Calculated properties

Calculations on potassium hexafluoroosmate(V) (space group R-3, no. 148) with DFT (LDA) yield a largest local spin magnetic moment μ_spin of 2.116 μB.
With GFN1-xTB (tight binding), we obtain for Si5GeSn4 (space group R3m, no. 160) (+1% biaxial strain in the (10-10) plane) a cell volume per atom of 27 Å³ per atom.